First-principles data

F on O's site in amorphous InGaZnO4 (cooled at 3 K/ps), at an O site originally bonded to Ga at 1.85 Å, Zn at 1.97 Å, Zn at 2.14 Å, In at 2.21 Å; HSE06 (relaxed in HSE06) (remark: a learned potential made the glass; not checked against measurements; one site in one model); reaction energy ΔE for V_O (charge 0) + ½F2 → filled site (charge +1) with EF at the conduction band minimum (negative if favourable): -4.46 eV; reaction energy ΔE for V_O (charge +2) + ½F2 → filled site (charge +1) with EF at the conduction band minimum (negative if favourable): -4.69 eV